crystal & system & method & remark & result \\
\hline
amorphous In-Zn oxide (In:Zn = 1:5) & Zn atom (bonded to 4 O; 2.52 Å from the defect) at interstitial H (charge -1; as a hydroxyl; nearest metals Zn at 2.4 Å, Zn at 2.5 Å, In at 2.6 Å, Zn at 2.7 Å and In at 2.9 Å) & HSE06 on r²SCAN geometries & such values missed their lab check; a learned potential made the glass; it may ionize in a larger cell; metals trap two of the electrons, and in HSE06 such forms are almost never as stable as charge +1 & ⁶⁷Zn quadrupolar coupling constant C_Q 23.5 MHz \\
amorphous phase of InGaZnO4 (270 K/ps quench) & Zn atom (bonded to 4 O; 3.94 Å from the defect) at an O vacancy holding one H (charge -1; as H on metal; the missing O was bonded to 2 In and 2 Zn; nearest metals Zn at 1.9 Å, In at 2.0 Å, In at 2.5 Å, Zn at 2.8 Å and In at 3.5 Å) & HSE06 on r²SCAN geometries & such values missed their lab check; a learned potential made the glass; metals trap two of the electrons, and in HSE06 such forms are almost never as stable as charge +1; includes a lasting rearrangement of the glass & ⁶⁷Zn quadrupolar coupling constant C_Q 24.1 MHz \\
In-Ga-Zn oxide (amorphous, 1:1:4 metal atomic ratio) & Zn atom (neighbours O at 1.88, 1.95, 1.99 and 2.00 Å; nearest metal Zn at 2.70 Å; 3.9 Å from the defect) at interstitial H (charge +1; as a hydroxyl; nearest metals Zn at 2.5 Å, In at 2.6 Å, Ga at 2.7 Å, In at 2.8 Å and Zn at 2.9 Å) & LAK on r²SCAN geometries & such values missed their lab check; a learned potential made the glass & ⁶⁷Zn quadrupolar coupling constant C_Q -14.6 MHz; EFG tensor asymmetry 0.36 \\
In-Ga-Zn oxide (amorphous, 1:3:6 metal atomic ratio) & Zn atom (neighbours O at 1.94, 1.97, 1.99 and 2.02 Å; nearest metal Ga at 2.86 Å; 2.21 Å from the defect) at interstitial H (charge +1; as a hydroxyl; nearest metals Zn at 2.2 Å, Zn at 2.4 Å, Zn at 2.4 Å, Ga at 2.6 Å and Zn at 2.8 Å) & HSE06 on r²SCAN geometries & such values missed their lab check; a learned potential made the glass; includes a lasting rearrangement of the glass & ⁶⁷Zn quadrupolar coupling constant C_Q 16.2 MHz; EFG tensor asymmetry 0.78 \\
In-Ga-Zn oxide (amorphous, 2:1:2 metal atomic ratio) & Zn atom (bonded to 4 O; 3.32 Å from the defect) at an O vacancy holding one H (charge +1; as H on metal; the missing O was bonded to 2 In and 2 Zn; nearest metals Zn at 1.8 Å, Zn at 1.9 Å, In at 2.2 Å, In at 2.6 Å and Ga at 3.4 Å) & LAK on r²SCAN geometries & such values missed their lab check; a learned potential made the glass & ⁶⁷Zn quadrupolar coupling constant C_Q 11.0 MHz \\
In-Ga-Zn oxide (amorphous, 4:2:3 metal atomic ratio) & Zn atom (bonded to 5 O; 3.49 Å from the defect) at interstitial H (charge -1; as H on metal; nearest metals In at 1.9 Å, In at 1.9 Å, Zn at 3.5 Å, Zn at 3.5 Å and In at 3.6 Å) & LAK on r²SCAN geometries & such values missed their lab check; a learned potential made the glass; usually not the lowest form at this charge; includes a lasting rearrangement of the glass & ⁶⁷Zn quadrupolar coupling constant C_Q 16.4 MHz \\
amorphous Ga-Zn-O with Ga:Zn = 1:2 & Zn atom (bonded to 4 O; 3.14 Å from the defect) at an O vacancy (charge 0; the missing O was bonded to 1 Ga and 3 Zn; nearest metals Zn at 1.5 Å, Ga at 1.7 Å, Zn at 2.0 Å, Zn at 3.1 Å and Zn at 3.2 Å) & HSE06 on r²SCAN geometries & such values missed their lab check; a learned potential made the glass & ⁶⁷Zn quadrupolar coupling constant C_Q -28.4 MHz \\
In-Ga-Zn oxide (amorphous, 2:1:1 metal atomic ratio) & Zn atom (bonded to 4 O; 3.65 Å from the defect) at interstitial H (charge +1; as a hydroxyl; nearest metals Zn at 2.5 Å, In at 2.7 Å, In at 2.8 Å, In at 3.2 Å and In at 3.2 Å) & r2SCAN & such values missed their lab check; a learned potential made the glass; the sign means little, as η is near 1 & ⁶⁷Zn quadrupolar coupling constant C_Q -25.8 MHz; EFG tensor asymmetry 0.91 \\
In-Ga-Zn oxide (amorphous, 5:1:6 metal atomic ratio) & Zn atom (bonded to 4 O at 1.90 to 2.06 Å) (the lower in coupling of 2 such), undefected host, quenched structure no. 2 & LAK on r²SCAN geometries & such values missed their lab check; a learned potential made the glass & ⁶⁷Zn quadrupolar coupling constant C_Q -14.3 MHz \\
amorphous In-Zn-O with In:Zn = 1:3 & Zn atom (bonded to 4 O; 2.50 Å from the defect) at interstitial H (charge +1; as a hydroxyl; nearest metals Zn at 2.5 Å, In at 2.6 Å, Zn at 2.6 Å, Zn at 2.6 Å and Zn at 2.6 Å) & r2SCAN & such values missed their lab check; a learned potential made the glass & ⁶⁷Zn quadrupolar coupling constant C_Q -22.6 MHz; EFG tensor asymmetry 0.66 \\
amorphous In-Zn-O with In:Zn = 1:2 & Zn atom (bonded to 5 O at 1.96 to 2.34 Å), undefected host, quenched structure no. 2 & HSE06 on r²SCAN geometries & such values missed their lab check; a learned potential made the glass & ⁶⁷Zn quadrupolar coupling constant C_Q -18.7 MHz \\
amorphous Ga-Zn-O with Ga:Zn = 1:5 & Zn atom (neighbours O at 1.89, 1.95 and 2.01 Å; H at 1.64 Å; nearest metal Zn at 3.06 Å; 1.64 Å from the defect) at interstitial H (charge -1; as H on metal; nearest metals Zn at 1.6 Å, Zn at 1.8 Å, Zn at 1.9 Å, Zn at 3.3 Å and Zn at 3.4 Å) & LAK on r²SCAN geometries & such values missed their lab check; a learned potential made the glass; usually not the lowest form at this charge & ⁶⁷Zn quadrupolar coupling constant C_Q 16.1 MHz; EFG tensor asymmetry 0.79 \\